Simulation summary

At the r2SCAN meta-GGA level, Y2BiPuO8 (Cmmm) shows a ΔE to next VB (same spin) of 0.79 eV.
According to r2SCAN meta-GGA, CaCuMgF6 (P-31c) has a ΔE to next VB (same spin) of 0.00 eV and a splitting between the highest spin-up and highest spin-down valence states of 0.71 eV.
At the r2SCAN+rVV10 level, Mg2Na3Te6U (C2/m, #12) shows a ΔE to next VB (same spin) of 0.07 eV.
At the r2SCAN+U level, FMnO4S (C2/c, #15) shows a ΔE to next VB (same spin) of 0.73 eV.